According to ωB97M-V/SMD//B3LYP-D4, the second transition state in the aqueous cleavage of the Si-Br bond of SiH3-Br by acid hydrolysis with H3O⁺ (3 further explicit waters, etchant at 1 mol/L, associative path; at this point: Si-Br breaks and H transfer) has a Si-Br Wiberg bond order (bond to the leaving group) of 0.24, an intrinsic atomic orbital charge on the central Si of 0.93 e and an intrinsic atomic orbital charge on the leaving Br of -0.69 e. At the ωB97M-V/SMD//B3LYP-D4 level, the second transition state in the aqueous cleavage of the Si-Br bond of SiH2(SiH3)-Br (a cluster model of silicon after a halogen's etch) by water (helped by HF) (3 further explicit waters, etchant at 1 mol/L, associative path; at this point: Si-Br breaks and 2 H transfers) shows a Si-Br Wiberg bond order (bond to the leaving group) of 0.25, an intrinsic atomic orbital charge on the central Si of 0.73 e and an intrinsic atomic orbital charge on the leaving Br of -0.71 e. According to ωB97M-V/SMD//B3LYP-D4, the intermediate in the aqueous cleavage of the Si-Br bond of SiH(SiH3)2-Br (a cluster model of silicon after a halogen's etch) by water (3 further explicit waters, in pure water, associative path; at this point: adduct) has a Si-Br Wiberg bond order (bond to the leaving group) of 0.33, an intrinsic atomic orbital charge on the central Si of 0.51 e, an intrinsic atomic orbital charge on the leaving Br of -0.69 e and a Si-O Wiberg bond order (new bond) of 0.45.